Simulation summary

Calculations on the (10-10) surface of MgScPd4Ga2 (space group R-3m) (3.8 Å film) with optPBE-vdW yield a calculated VBM–CBM gap of 0.00 eV. With hybrid DFT (HSE06), we obtain for the (110) facet of BrF3PdRb2 (space group Amm2, no. 38) (d_slab = 5.4 Å) (remark: doubtful: the cells may differ in a second way, such as a distortion that only some of them made, so their differences needn't come from the stated change) a calculated VBM–CBM gap of 3.37 eV. Calculations on the (010) facet of ordered ZnS0.2Se0.4Te0.4 (space group Cm, no. 8) (d_slab = 4.1 Å) with HISS yield a calculated VBM–CBM gap of 3.77 eV. Calculations on BiCs2I6In (space group Fm-3m, no. 225) with hybrid DFT (HSE06) yield a calculated VBM–CBM gap of 0.89 eV.